Computed values

TASK gives Mg2Si2As3P (C2) a TASK-calculated energy separation between the lowest direct gap and the fundamental gap of 0.00 eV.
TASK gives Cu2InGaTe4 (I-4) a TASK-calculated energy separation between the lowest direct gap and the fundamental gap of 0.00 eV.
TASK predicts that Ga4TiO8 (C2/m) has a TASK-calculated energy separation between the lowest direct gap and the fundamental gap of 0.01 eV.
TASK predicts that MgCdZn2Se4 (I-42m) has a TASK-calculated energy separation between the lowest direct gap and the fundamental gap of 0.00 eV.
TASK predicts that Y4Ti3SnO14 (R-3m) has a TASK-calculated energy separation between the lowest direct gap and the fundamental gap of 0.02 eV.
TASK gives La2CrO6 (C2/c) a TASK-calculated energy separation between the lowest direct gap and the fundamental gap of 0.00 eV.
TASK gives Sr2MgGe2O7 (P-421m) a TASK-calculated energy separation between the lowest direct gap and the fundamental gap of 0.09 eV.
TASK gives Ga2SnS (I-42d) a TASK-calculated energy separation between the lowest direct gap and the fundamental gap of 0.00 eV.
TASK gives Mg3MoN4 (Pmn21) a TASK-calculated energy separation between the lowest direct gap and the fundamental gap of 0.06 eV.